When the 197Au Mössbauer resonance in tetragonal CaAu2Al2 (I4/mmm) is calculated with r²SCAN, the Au Mössbauer ΔEQ is -0.61 mm/s, the electric field gradient Vzz at Au is -5.77 ×10²¹ V/m² and the ηQ(Au) is 0.00. We ran r²SCAN on RbAu2F7 (C2/c) and found that its absolute value of eQV_zz/h at the gold nucleus is 321 MHz and its highest Au NQR frequency is 173 MHz.